Hg2SnCs2Te4 (space group C2/m, monoclinic), (0 1 0) slab, film 7.0 angstroms in thickness by PET-MAD-S 1.6+D3(BJ) (machine-learned potential) → surface energy σ 0.28 J/m2